Simulation summary

Calculations on the intermediate in the aqueous oxidation of the Si-Si bond of SiF3-Si(GeH3)3 (a cluster model of SiGe) by HO2⁻ (3 further explicit waters, etchant at 1 mol/L, multistep oxidation; at this point: adduct) with ωB97M-V/SMD//B3LYP-D4 yield a Si-Si Wiberg bond order (bond to the leaving group) of 0.82, an intrinsic atomic orbital charge on the central Si of 1.69 e, an intrinsic atomic orbital charge on the leaving Si of -0.14 e and a Si-O Wiberg bond order (new bond) of 0.55.
With r2SCAN, we obtain for the screw-oriented perfect dislocation in gallium arsenide (GaAs) in F-43m (b = 1/2⟨110⟩, ξ ∥ ⟨110⟩, most favourable core geometry identified, periodic array of dipoles with cores spaced 20 Å) (remark: not checked against measurements; a split core, whose energy depends on the cell; the lowest core is split in two, so its energy depends on the cell) a core energy (core radius b) of 0.377 eV/Å and a line energy (core and elastic parts) of 0.764 eV/Å.
Calculations on the reaction O-Y(MeCp)2* + H2O → O-Y(MeCp)(OH)* + MeCpH (co-reactant's ligand exchange; following O-H* + Y(MeCp)3 → O-Y(MeCp)2* + MeCpH; the grafted Y is bonded to one O and one OH of the surface) on bixbyite Y2O3(111) with a bridging hydroxyl coverage of 3.1 OH/nm² (periodic surface cell, 1.94 nm²) with transition-state theory on ωB97M-V//r²SCAN+rVV10 (remark: r2SCAN+rVV10 missed its lab check on barriers; the barrier may be largely the molecule's release from another site; the products lie above the transition state) yield a log10 of the rate of crossing the barrier in s⁻¹ (from the gas at 1 Torr, per free site, 200 °C) of 0.7, a log10 of the rate of crossing the barrier in s⁻¹ (from the gas at 1 Torr, per free site, 300 °C) of 1.0, a log10 of the rate of crossing the barrier in s⁻¹ (from the gas at 1 Torr, per free site, 400 °C) of 1.2, a log10 of the rate constant of crossing the barrier in s⁻¹ (from the adsorbed state, 100 °C) of -1.7, a log10 of the rate constant of crossing the barrier in s⁻¹ (from the adsorbed state, 200 °C) of 1.4 and a log10 of the rate constant of crossing the barrier in s⁻¹ (from the adsorbed state, 300 °C) of 3.4.
Calculations on interstitial Pd in ZrSi2 in Cmcm with RPBE on r²SCAN geometries (remark: not checked against measurements) yield a solution energy (against bulk Pd) of -0.08 eV.
With r²SCAN ΔSCF on r²SCAN+rVV10 geometries, we obtain for an N atom (in a molecule with no bond to the surface; bonded to 2 H and N; accepting an H bond from O, donating an H bond to O) of intact adsorbed Me2NNH2 on α-cristobalite SiO2(101) with 4.9 single silanols per nm² (coverage 0.61 per nm²) (remark: not checked against measurements) a core-level N 1s binding-energy shift (relative to N bonded to 2 H and N in gaseous Me2NNH2) of 0.84 eV, an initial-state part of the N 1s shift (relative to N bonded to 2 H and N in gaseous Me2NNH2) of 1.76 eV and a final-state (screening) part of the N 1s shift (relative to N bonded to 2 H and N in gaseous Me2NNH2) of -0.92 eV.
Calculations on B–N bond breaking in the BN model cluster B(NH2)(OH)–NHB(NH2)2 by H3PO4 in water (3 added explicit waters, c(etchant) = 1 mol/L, along the associative path) with LC-ωPBE-D3(BJ)/SMD//B3LYP-D4 (remark: this method missed its lab check) yield a Gibbs energy of the product complex relative to the separated reactants (25 °C) of -64.3 kJ/mol.
Calculations on Bi on Si's site next to Pt on Si's site in diamond cubic Si in Fd-3m (net spin 0 μB at charge +1 and 1 μB at charge 0) with HSE06 (remark: the spin is unsure; the carrier changes its orbital on the way; from an extrapolated curve; such barriers missed their lab check, and real ones can be far lower) yield a classical capture barrier from the configuration-coordinate curves (electron capture at charge +1) of 0.42 eV and a classical capture barrier from the configuration-coordinate curves (hole capture at charge 0) of 0.03 eV.
With r²SCAN+rVV10//rev-vdW-DF2, we obtain for the reaction SiHCl3* → SiHCl2* + Cl* on Si-terminated MnP-type RhSi(011) (axes b < a < c) precovered with 3.8 CH2CHCH2 per nm² (cell cross-section 1.58 nm^2) (remark: the same calculation in rev-vdW-DF2 missed its lab check on clean surfaces' barriers; the layer has a lower arrangement that the search missed; the layer rearranges into a higher form than its reference, and a lower one may exist; the saddle is mainly another motion than the bond's breaking; further bonds break past the saddle) an activation barrier from the adsorbed reactant of 0.56 eV.